formula	space group	case	functional	result
Ti4Sr3P2O6	P4/mbm	-	DFT (r2SCAN)	crystal density 4.76 g/cm³; cohesive energy per atom 5.90 eV per atom; total DOS at the Fermi energy 0.299 per eV per atom
OsOBr2	Immm	-	optB86b-vdW	atomic volume 21 A^3/atom
PdSnS	P213	-	hybrid DFT (HSE06)	computed band gap Eg 0.3 eV
PdCaSb	Pnma	-	DFT (r2SCAN)	atomic volume 23 A^3/atom
RhLaSb	Pnma	-	DFT (PBEsol)	mean linear thermal expansion coefficient at 300 K (full QHA, PBEsol) 13.0 ×10⁻⁶ K⁻¹; magnitude ratio of negative to positive mode contributions to the CTE at 300 K (PBEsol) 0.0 %
Mg6SbPN2	Imm2	-	hybrid DFT (HSE06)	computed band gap Eg 2.0 eV
Nb3KO7	I-4m2	-	DFT (r2SCAN)	photon-energy span of the optically clear window above the lowest-lying plasmon mode 1.39 eV; spectral bandwidth of optical hyperbolicity 0.84 eV; CIELAB chroma C*ab 35; L* colour parameter 46; color coordinate a* 33; b* 11
Li2HF	Pmc21	-	DD-r2SCANH	minimum direct energy gap less the fundamental gap with the dielectric-dependent hybrid DD-r²SCANH 0.00 eV
Cu3NaK2As2	R3m	gap: HSE06, wavelength: 589, thickness: 500	r2SCAN with independent particles and HSE06's gap	polarization anisotropy of the absorption onset 0.70 eV; α(589 nm) 9.58 per μm; theoretical maximum solar cell efficiency for a film 500 nm thick 26.4 %; ε∞ (IPA) 7.88
SnMoTi2	Fm-3m	-	DFT (r2SCAN)	atomic volume 17 A^3/atom
Hf2NaN3	Immm	-	DFT (PBEsol)	static εr 72
Ti3Te4	P63/m	-	DFT (PBEsol)	crystal density 6.12 g/cm³; total DOS at the Fermi energy 0.43 per eV per atom
In2Y5As	Cmcm	-	DFT (r2SCAN)	formation energy per atom -0.8 eV per atom
Sn2HgCaO6	Pmn21	-	DFT (r2SCAN)	G 80 GPa; modulus of elasticity 208 GPa
Sr2AgCd	Fm-3m	-	DFT (r2SCAN)	formation energy per atom -0.3 eV per atom
TiSrCl6	P42/m	-	an independent-particle absorption spectrum (r2SCAN+rVV10, shifted to HSE06's gap)	double refraction for 589 nm light 0.041; refractive index at a wavelength of 589 nm 2.01; computed energy of the absorption threshold above the fundamental gap 0.09 eV